Simulation summary

Compound, Space group, Functional, Result
Cd5Se4S, P3m1, r²SCAN+rVV10, bulk modulus 55 GPa
RuCo₃Hf₂, #166, r2SCAN meta-GGA, reflectance (450 nm) 62 %; reflectance (550 nm) 61 %; reflectance (633 nm) 60 %; reflectance (650 nm) 60 %